Computed values

HfZrO4 (space group Pc), interstitial N, net spin 0 μB at charge -1 and 1 μB at charge -2 / DD-r²SCAN + one-dimensional multiphonon theory with HSE06 coupling (remark: one charge is never the lowest (negative U); the host also self-traps holes; other routes probably dominate; such values missed their lab check badly, and real capture can be far faster) / direct multiphonon capture cross-section at 300 K (hole capture at charge -2) 1.7e-21 cm²
unterminated 4H-SiC(11-20) surface, surface C atom (bonded to 3 Si, and to C of the adsorbate; level with the adsorbate-free surface's top heavy atom) beside reacted InMe3 (split into CH3In (on C and Si), CH3 (on Si) and CH3 (on C)), coverage 0.93 per nm² / PBEsol ΔSCF on r²SCAN+rVV10 geometries (remark: its lab check passed, but had no case like this; other products may be lower) / core-level C 1s binding energy (from the vacuum level of the adsorbate-free surface, calibrated to one measured line) 288.43 eV / core-level C 1s binding-energy shift (relative to the substrate's own line) 0.33 eV
the reaction Mo(CH2CHCH2)Cp(CO)2* → Mo(CH2CCH2)Cp(CO)2* + H* on Mo(111) / optB88-vdW//rev-vdW-DF2 (remark: the same calculation in rev-vdW-DF2 missed its lab check; the barrier may be far too high, as the path may not begin at the reactant's lowest pose) / activation barrier from the adsorbed reactant 0.85 eV / energy of the transition state relative to the gas-phase reactant -3.76 eV
gaseous MoCp2F2, name: bis(cyclopentadienyl)difluoromolybdenum / binary-encounter-Bethe (BEB) theory on G0W0 levels//ωB97X-D3(BJ) (remark: not checked against measurements) / total electron-impact ionization cross section at 8 eV 0.292 Å² / total electron-impact ionization cross section at 10 eV 0.914 Å² / total electron-impact ionization cross section at 12 eV 2.20 Å² / total electron-impact ionization cross section at 15 eV 5.30 Å² / total electron-impact ionization cross section at 20 eV 11.8 Å² / total electron-impact ionization cross section at 30 eV 21.4 Å²
Mg at the Σ3 (112)[1-10] twin (coherent, symmetric tilt) in bcc W, substituting for W, 1.36 solute atoms per nm² / PBEsol + Landauer transport (remark: the same calculation in r2SCAN missed its lab check on pure metals' clean boundaries; the functionals differ widely on the added resistance; may not be converged) / specific resistance added to the clean boundary's 0.159 fΩ m² / specific resistance 1.12 fΩ m² / mean electron reflection probability 50.8 % / Landauer conductance per area 0.4530 ×10¹⁵ S/m²
rhombohedral yttrium oxyfluoride (space group R-3m), phosphorus at the fluorine position / DD-RSH-CAM / displacement of the P atom from the lattice site (charge +4) 2.10 Å
Sb/Ta(110), single adatom at a close-packed step / transition-state theory on PBEsol (remark: the same calculation in r2SCAN+rVV10 missed its lab check on barriers) / rate per path of hopping along the step's foot (25 °C) 92 s⁻¹ / rate per path of hopping along the step's foot (100 °C) 11000 s⁻¹ / rate per path of hopping along the step's foot (250 °C) 2.7e+06 s⁻¹ / rate per path of hopping along the step's foot (400 °C) 5.8e+07 s⁻¹
quartz (silica) (space group P3221), boron in an interstitial position, net spin 1 μB at charge 0 and 0 μB at charge -1, in a metastable form at charge 0 / HSE06 (remark: one charge is never the lowest (negative U); such energies were too low in their lab check) / vertical emission energy if radiative (electron capture at charge 0) 1.50 eV / vertical photoionization energy (electron release from charge -1) 4.98 eV / vertical emission energy if radiative (hole capture at charge -1) 2.85 eV / vertical photoionization energy (hole release from charge 0) 6.32 eV
Ru (ruthenium) (space group P63/mmc), interstitial-substitutional H-S pair (S on the Ru site), 96-site supercell, 4.29 Å apart, sharing 1 host neighbour, H beside 6 Ru / PBEsol on rescaled r²SCAN geometries (remark: not checked against measurements) / binding energy (positive if they attract) -0.003 eV
N-incorporated SiO2 on the polar surfaces of 4H-SiC, C atom (bonded to 2 H at 1.09 Å and 2 Si at 1.93 to 1.97 Å; bonded to the added H; 1.3 Å into the amorphous SiO2 from the interface at the Si face (0001) of 4H-SiC) at interstitial H (charge 0; spin moment 1 μB; 1.5 Å into the amorphous SiO2 from the interface at the Si face (0001) of 4H-SiC) in a stack / HSE06 (remark: one small model of the interface; includes a wider rearrangement of the stack; atoms move off their sites) / intrinsic-atomic-orbital (IAO) charge of C (ground state) -0.90 e
hydroxyl-covered monoclinic ZrO2(-111) with a bridging OH density of 4.5 × 10¹⁴ cm⁻², N atom (bonded to N and C) of intact adsorbed benzotriazole, coverage 0.75 per nm² / HSE06 ΔSCF on r²SCAN+rVV10 geometries (remark: its lab check passed, but had no case like this; at best metastable, as a reacted form is lower; a bond of the surface opens) / core-level N 1s binding energy (from the vacuum level of the adsorbate-free surface, calibrated to one measured line) 404.56 eV
alpha-alumina, vanadium at the aluminum position, net spin 2 μB at charge 0 and 3 μB at charge -1 / HISS / mass-weighted displacement ΔQ between the charge states (0/-1) 0.99 amu^½ Å / largest displacement of an atom between the charge states (0/-1) 0.09 Å
reaction Zr(CH3CH(CH2)CH3)Br3* → Zr(CH3C(CH2)CH3)Br3* + H* on Al-terminated D023-ZrAl3(110) / harmonic transition-state theory on rev-vdW-DF2 (remark: this method missed its lab check on barriers; the barrier may be too low, as DFT didn't follow the whole path) / log10 of the forward rate constant in s⁻¹ (200 °C) 8.3 / log10 of the forward rate constant in s⁻¹ (300 °C) 9.1 / log10 of the forward rate constant in s⁻¹ (400 °C) 9.7 / log10 of the backward rate constant in s⁻¹ (300 °C, per site at unit coverages) 8.5
NbN (space group P-6m2), In migration by the vacancy mechanism, on N's site, paired with a vacancy of N / r²SCAN / Bader charge of In (at the transition state) -0.23 e / magnetic moment of In (at the transition state) 0.01 μB / relaxation volume (at the transition state) 21.7 Å³ / shortest In-N distance (at the transition state) 2.15 Å / shortest In-Nb distance (at the transition state) 2.40 Å
MoP (molybdenum phosphide) (space group P-6m2), WC-type structure, in tension along [0001], other stresses relaxed / r²SCAN (remark: past the first instability in r2SCAN) / distance between the Mo-P neighbours that the load stretches most (at 32.5% tensile strain) 2.691 Å / distance between the Mo-P neighbours that the load stretches most (at 35% tensile strain) 2.717 Å / distance between the Mo-P neighbours that the load stretches most (at 37.5% tensile strain) 2.742 Å / distance between the Mo-P neighbours that the load stretches most (at 40% tensile strain) 2.767 Å / distance between the Mo-P neighbours that the load stretches most (at 42.5% tensile strain) 2.794 Å
5-layer stack of H-MoTe2 in AbA BcB AbA CaC AbA stacking, sites lettered from the bottom, anions in capitals / LDA (remark: not checked against measurements) / lattice constant (fixed at the lone layer's) 3.465 Å / electrostatic potential step (vacuum above minus below) -1.1 mV / out-of-plane 2D polarization (positive upward) -0.010 pC/m
rock salt Al0.75Sc0.25N with Mg on 4.17% of the cation sites and Zr on 4.17% of the cation sites, stress-free, one quasi-random Al32Sc12Zr2Mg2N48 cell / HSE06 on r²SCAN+rVV10 geometries (remark: this method missed its lab check) / calculated band gap (counting any defect levels) 2.69 eV
P42/nmc tetragonal Hf0.5Zr0.5O2:(Y,H), Y on 6.25% of cation sites, H on 3.12% of anion sites, stress-free, one quasi-random Hf15Zr15Y2O62H2 cell / PBEsol (remark: the same calculation in r2SCAN+rVV10 missed its lab check; functionals disagree widely) / mean static permittivity (at fixed strain) 55.3 / lowest principal static permittivity (at fixed strain) 21.0 / middle principal static permittivity (at fixed strain) 64.4 / highest principal static permittivity (at fixed strain) 80.5
amorphous Si:H at 10 at.% H concentration (cell composition H12Si108), reaction Si-Si + H2S → Si-SH + H-Si of one molecule with one Si-Si bond, mean over 3 typical bonds / r²SCAN+rVV10 (remark: this method missed its lab check on reaction energies; a learned potential made the glass; some cells of the glass have a lower form; many such bonds gave no path; at some sites the attacked bond doesn't fully break) / reaction energy (from the free gas and the empty glass, negative if favourable) 0.95 eV
RuSi (ruthenium monosilicide) (space group Pm-3m), lanthanum diffusion by exchange with a vacancy, on Ru's site, paired with a vacancy of Ru / optB86b-vdW on r²SCAN geometries (remark: not checked against measurements; a lower resting form in this method isn't counted) / solute-vacancy binding energy (positive if they attract) 0.91 eV
MeOH adsorbed on fluorinated MgO(111), with 13.1 bridging F per nm², coverage 1.09 per nm², intact / ωB97M-V//r²SCAN+rVV10 (remark: not checked against measurements) / adsorption energy (negative if bound) -0.21 eV
amorphous ternary oxide containing gallium and zinc in a mole ratio of 1 to 1, Ga atom (bonded to 4 O at 1.77 to 1.90 Å), defect-free, quenched sample 4 / r²SCAN with semicore states (remark: such values missed their lab check; a learned potential made the glass) / quadrupole coupling C_Q of ⁷¹Ga -28.8 MHz
In2O3 in the amorphous phase, O atom (bonded to 4 In; 3.09 Å from the defect) at an O vacancy with one H 2.1 Å away (charge -1; as H on metal; the missing O was bonded to 3 In; the metals nearest to the vacant site are In at 1.6 Å, In at 1.8 Å, In at 2.1 Å, In at 3.6 Å and In at 3.8 Å) / r²SCAN (remark: such values missed their lab check; a learned potential made the glass; it may ionize in a larger cell; metals trap two of the electrons, and in HSE06 such forms are almost never as stable as charge +1) / quadrupole coupling C_Q of ¹⁷O -1.91 MHz / field-gradient asymmetry η 0.67
rock-salt SrO with 2 Mg for Sr in 16 formula units, one quasi-random cell, stress-free, space group Cm, pseudocubic axes a ≤ b ≤ c / LDA (remark: the same calculation in r2SCAN+rVV10 missed its lab check) / soft-mode frequency along a 59 cm-1 / soft-mode frequency along b 224 cm-1 / soft-mode frequency along c 224 cm-1 / soft-mode share of the ionic permittivity along a 0.50 / soft-mode share of the ionic permittivity along b 0.14 / soft-mode share of the ionic permittivity along c 0.14
a-In–Ga–Zn–O with cation ratio In:Ga:Zn = 3:1:2, O atom (neighbours Zn at 1.95 Å (which has 4 O), Zn at 2.07 Å (4 O), In at 2.18 Å (5 O), In at 2.22 Å (5 O)), defect-free, quenched sample 6, 1 eV broadening, energy scale calibrated to ZnO's measured peak / LAK with a full core hole on r²SCAN geometries (remark: such values missed their lab check; a learned potential made the glass) / onset of the O K-edge absorption (where the cross-section reaches 0.25 Mb) 531.47 eV / centroid of the O K-edge absorption (over 528 to 548 eV) 538.29 eV / peak energy of the O K-edge absorption (1st of 3 peaks) 535.3 eV / peak energy of the O K-edge absorption (2nd of 3 peaks) 538.1 eV / peak energy of the O K-edge absorption (3rd of 3 peaks) 545.9 eV
NbAs (niobium arsenide) (space group I41md), freestanding [100]-oriented nanowire, 1.65 nm in diameter,, 42 atoms per repeat, as Nb21As21, 300 K, current along the wire / RPBE on rescaled r²SCAN geometries (remark: not checked against measurements; partly reconstructed from the ideal cut; its moments gain little, and may vanish with more k-points) / ballistic conductance 7.02 G₀ / ballistic conductance per cross-sectional area 0.250 ×10¹⁵ S/m² / ratio to the bulk's ballistic conductance per area 4.67 / ratio to the bulk's conductivity (at the same constant relaxation time) 1.58 / share of the ballistic conductance in the majority spin channel 52 %
the reaction Rh(acac)(cod)* + O* → Rh(cyclo[CCH2CH2CHCHCH2CH2CH])(acac)* + OH* on Rh(211), acac: acetylacetonate, cod: 1,5-cyclooctadiene / harmonic transition-state theory on rev-vdW-DF2 (remark: this method missed its lab check on barriers; an adsorbate's ring lies on the surface, and has nearly left its metal) / log10 of the backward rate constant in s⁻¹ (300 °C, per site at unit coverages) -2.2
reaction Si3H8* + F* → SiH3SiH2SiH2* + HF* on Si-terminated PtSi(011) (axes b < a < c) precovered with 5.1 F per nm², 1.58 nm² cell / harmonic transition-state theory on optB88-vdW//rev-vdW-DF2 (remark: the same calculation in rev-vdW-DF2 missed its lab check on clean surfaces' barriers; it may split as it lands; the surface itself rearranges) / log10 of the forward rate constant in s⁻¹ (200 °C, per site at unit coverages) -9.4 / log10 of the forward rate constant in s⁻¹ (300 °C, per site at unit coverages) -5.5 / log10 of the forward rate constant in s⁻¹ (400 °C, per site at unit coverages) -2.8
a-In–Ga–Zn–O with cation ratio In:Ga:Zn = 2:3:1, Ga atom (bonded to 4 O; 1.89 Å from the defect) at an O vacancy (charge +2; the missing O was bonded to 1 In, 1 Ga and 1 Zn; nearest metals Zn at 1.7 Å, Ga at 1.9 Å, In at 2.3 Å, Ga at 3.5 Å and Ga at 3.8 Å) / LAK on r²SCAN geometries (remark: such values missed their lab check; a learned potential made the glass; the sign means little, as η is near 1) / quadrupole coupling C_Q of ⁷¹Ga 13.7 MHz
Li-doped CdTe (F-43m, 9.0×10²⁰ cm⁻³, 6.25% of Cd sites substituted), periodic array of neutral dopants, at the undoped r2SCAN+rVV10 lattice, no spin-orbit coupling / TASK on r²SCAN geometries (remark: not checked against measurements) / Fermi level below the valence band edge (undoped host with as many holes in jellium) 0.198 eV
amorphous ternary oxide containing indium and zinc in a mole ratio of 2 to 1, 24 Zn atoms, defect-free, quenched sample 6 / LAK on r²SCAN geometries (remark: such values missed their lab check; a learned potential made the glass) / mean size of the quadrupole coupling C_Q of ⁶⁷Zn (over all) 22.3 MHz / mean size of the quadrupole coupling C_Q of ⁶⁷Zn (over the 19 bonded to 4 O) 21.6 MHz / mean size of the quadrupole coupling C_Q of ⁶⁷Zn (over the 4 bonded to 5 O) 18.6 MHz
isolated Pb atom adsorbed on the basal plane of single-layer 1T-HfS2 / r²SCAN+rVV10 (remark: may depend on the cell and k-mesh) / distance to the nearest S atom (at its lowest site) 2.69 Å / height above the clean surface's outermost atom (at its lowest site) 1.71 Å / Bader charge (at its lowest site) 1.08 e / magnitude of its Hirshfeld spin moment (at its lowest site) 0.03 μB